Computed values

formula  symmetry  system  method  result
GeInSe  R3̄m  carriers: holes  HSE06 hybrid DFT  minimum effective mass of holes over all directions at the HSE06 level 0.16 m0; HSE06 hole effective mass along the heaviest direction 2.05 m0; assured DOS mass m_d* for holes from HSE06 0.83 m0; HSE06 hole complexity factor 2.8; assured HSE06 complexity factor for holes 2.8; min[E_VB1(k) − E_VB2(k)] for the top two valence bands near the VBM (HSE06) 0.08 eV
YCu4Zn  P-6m2  -  r2SCAN meta-GGA  electron-phonon resistivity at 300 K 16.6 micro-ohm cm
Ag₂B₂S₃Se  C2  -  r2SCAN meta-GGA  ρ 5.10 g cm⁻³; formation energy ΔE_cp relative to the most competing phases 81 meV per atom; cohesion energy 3.95 eV atom⁻¹
La3Y2Bi3  P63/mcm  -  r2SCAN+rVV10  volume 32.0 Å³ per atom
BeK₄P₂ (101̄7) surface  R3̄m  -  r2SCAN+rVV10  surface formation energy 0.37 J m⁻²
ordered Mg₀.₂₅Cd₀.₇₅S  P4̄3m  -  HSEsol  theoretical bandgap 2.59 eV
ScTe  Fm3̄m  -  r2SCAN meta-GGA  RMS Fermi velocity v_F,rms 5.84 10⁵ m/s; a-axis plasma energy ħω_p 5.11 eV; plasma energy along the b direction 5.11 eV; c-axis plasma frequency 5.11 eV
In2HfS3  P21/m  -  HSE06 hybrid DFT  volume 26.1 Å³ per atom